Calculated properties

When a Li interstitial (Li_i) in Sr5Ga6O14 (space group P2_1/c) is calculated with the study of a defect (r2SCAN, against HSE06's band edges), the defect's formation energy in mid-gap, under the growth that favours it is -0.21 eV and the interstitial's formation energy in mid-gap, from its element is -1.48 eV.

When ScMoO4 (space group P2/c) is calculated with r²SCAN, the formation energy is -2.81 eV per atom.

We ran r²SCAN on Pd3Au5 (space group P-4m2) and found that its bulk modulus is 166 GPa.

When a Ca2InN(011) slab (space group Cmcm) is calculated with r²SCAN, the work function is 2.92 eV.

When BaCdP (space group C2/m) is calculated with a search for surface states (r2SCAN), the computed reach of empty surface states into the gap is 0.00 eV, the computed reach of filled surface states into the gap is 0.02 eV and the computed part of the gap that surface states fill is 0.02 eV.

We ran r²SCAN on a Sc4O3(100) slab (space group I4/mmm) and found that its surface energy is 1.11 J/m².

We ran r2SCAN+rVV10 on PtGaSn (space group F-43m) and found that its density is 10.75 g/cm³, its energy above competing phases is -2 meV/atom, its cohesive energy is 4.75 eV/atom and its states at Fermi level is 0.30 per eV per atom.

When a ZrNi2Rh(100) slab (space group Cmcm) is calculated with r²SCAN, the surface energy is 2.32 J/m².

We ran r2SCAN+rVV10 on Sn2OF2 (space group C2/m) and found that its shear modulus is 16 GPa and its Young's modulus is 39 GPa.

We ran r²SCAN on Zr2Ni3 (space group Cmcm) and found that its formation energy is -0.36 eV per atom.

When Pd2Te (space group Pnma) is calculated with r2SCAN+rVV10, the density is 10.06 g/cm³, the energy above competing phases is 27 meV/atom, the cohesive energy is 4.12 eV/atom and the states at Fermi level is 0.48 per eV per atom.

When a BiCuOTe(101) slab (space group P4/nmm) is calculated with r²SCAN, the surface energy is 0.37 J/m².

We ran r²SCAN on Sc2CoSi2 (space group C2/m) and found that its mean surface energy of the equilibrium shape is 1.643 J/m², its share of the equilibrium shape on its main form of face is 22 %, its flatness of the equilibrium shape is 1.15, its elongation of the equilibrium shape is 1.19, its sphericity of the equilibrium shape is 0.92 and its formation energy of a 5 nm particle is -0.605 eV per atom.

We ran the study of adsorption in HSE06+D4 (starting from r2SCAN's structures) on the (100) surface of K3Zn2O4 (space group C2/c) and found that its adsorption energy of H by HSE06+D4 is -2.57 eV.

When Co7O2(AsO6)(AsO4) (space group Imma) is calculated with r2SCAN+U, the shear modulus is 63 GPa and the Young's modulus is 167 GPa.

Experiment gives Cu12As4S13 (I-43m) a density of 4.642 g/cm³ (tetrahedrite, 298 K, X-ray diffraction). When Cu12As4S13 (space group I-43m) is calculated with r²SCAN, the density is 4.70 g/cm³, the energy above competing phases is 16 meV/atom, the cohesive energy is 3.61 eV/atom and the states at Fermi level is 0.59 per eV per atom.